Simulation summary

Within r2SCAN on r2SCAN+rVV10 geometries, a surface Ru atom (bonded to 9 Ru, and to F of the adsorbate; 1.2 Å below the adsorbate-free surface's top heavy atom) beside intact adsorbed HF on Ru(0001) slab with an ordered (2×2) overlayer of O adatoms in threefold hcp positions (¼ monolayer) (coverage = 0.99/nm2) is found to have an initial-state Bader charge of Ru (no core hole) of 0.11 e and a QTAIM charge of Ru in the presence of the core hole, including the hole's charge of -0.18 e.